Calculated properties

When K₂NaLiZn₂S₄ (C222) is calculated with DFT-PBEsol, the elastic Debye temperature is 254.3 K.
We ran vdW-DF2 on HfPtPd₂ (P4/mmm) and found that its elastic Debye temperature is 270.9 K.
We ran HSE03 on Y₃GaSe₂ (Immm) and found that its elastic Debye temperature is 326.2 K.
We ran HISS on NbW3 (P4/mmm) and found that its elastic Debye temperature is 370.8 K.
We ran GFN1-xTB (tight binding) on In₅P₃As₂ (C2) and found that its elastic Debye temperature is 220.1 K.
When TaWRu₄Ir₂ (C2/m) is calculated with DFT-PBEsol, the elastic Debye temperature is 452.9 K.
When GaAl₃B₂As₆ (P3m1) is calculated with DFT-PBEsol, the elastic Debye temperature is 407.1 K.
When CaBO₃ (P1) is calculated with DFT-PBEsol, the elastic Debye temperature is 514.3 K.
When Hf₃TaCN₃ (Immm) is calculated with DFT-PBEsol, the elastic Debye temperature is 529.5 K.
When HfTa₂C₃ (Immm) is calculated with DFT-HSE06, the elastic Debye temperature is 601.7 K.
When NbRh₂Zn (I4/mmm) is calculated with DFT-PBEsol, the elastic Debye temperature is 385.1 K.
We ran DFT-PBEsol on SrAg2S2 (P-3m1) and found that its elastic Debye temperature is 260.9 K.
When Ti₃MoAl₄ (C2/m) is calculated with DFT-PBEsol, the elastic Debye temperature is 466.1 K.
When BAl3P3Sb (P3m1) is calculated with DFT-HSE06, the elastic Debye temperature is 438.3 K.
We ran DFT-PBEsol on Na₂CdTe₂ (P3m1) and found that its elastic Debye temperature is 162.6 K.
We ran SOGGA on MgZn₂S₂Se (I-4m2) and found that its elastic Debye temperature is 307.6 K.
When NaN₃ (I4/mcm) is calculated with DFT (LDA), the elastic Debye temperature is 472.0 K.
We ran SevenNet-l3i5+D3(BJ) (machine-learned potential) on LuNbS₂O₂ (C2) and found that its elastic Debye temperature is 320.1 K.
We ran PET-MAD-S 1.6 (machine-learned potential) on In₆As₂Se₃S (C2) and found that its elastic Debye temperature is 247.1 K.
We ran PET-OMat-S (machine-learned potential) on Al3N2P (Imm2) and found that its elastic Debye temperature is 743.8 K.
When GaAl₄As₅ (Cm) is calculated with PET-MAD-S 1.6 (machine-learned potential), the elastic Debye temperature is 367.2 K.
When Hf2ZnN (Cmcm) is calculated with DFT-PBEsol, the elastic Debye temperature is 391.8 K.
When Cd2Zn3S4Se (R3m) is calculated with DFT-PBEsol, the elastic Debye temperature is 268.9 K.
We ran DFT-PBEsol on Zn₂Hg₄TeSe₅ (Cm) and found that its elastic Debye temperature is 169.8 K.
When HfPtSi (P-62m) is calculated with MACE-MPA-0 (machine-learned potential), the elastic Debye temperature is 302.6 K.
When In3PAsSb (Imm2) is calculated with PET-MAD-S 1.6 (machine-learned potential), the elastic Debye temperature is 233.3 K.
We ran DFT-PBEsol on Mn₂CdHgS₃Se (Pm) (remark: not the ground state) and found that its elastic Debye temperature is 199.0 K and its hole mass (harmonic mean over directions) is 0.485 m_e.
When AgPdP (F-43m) is calculated with DFT-PBEsol, the elastic Debye temperature is 275.7 K.
We ran DFT-PBEsol on Y₂PtCu (P4/mmm) and found that its elastic Debye temperature is 255.5 K.
We ran DFT-PBEsol on Sr₃Cu₂O₅ (Immm) and found that its elastic Debye temperature is 461.8 K.
When In₂GaAsPSb (Cm) is calculated with SOGGA, the elastic Debye temperature is 257.4 K.
We ran DFT-r2SCAN on CsKSe (P4₂/mmc) and found that its elastic Debye temperature is 113.6 K.